DFT results

With HSE06@PBE, we obtain for BiYCl6 (space group P4/mmm) a computed band gap E_g of 3.28 eV.

Calculations on Al2ZnSiO6 (space group P-3m1) with PBE+D3 yield a computed widest gap in the density of states around E_F of 0.550 eV and a computed E_gap (HOMO-LUMO) of 0.550 eV.

With MACE-MPA-0+D3(BJ) (machine-learned potential), we obtain for a 2D form of SO6I2 (space group C2/c) (1L) a ΔE_f of -0.94 eV per atom.

Calculations on hexagonal GeSb2Te4 with DFT-HSE06 yield a computed E_g^dir of 0.503 eV.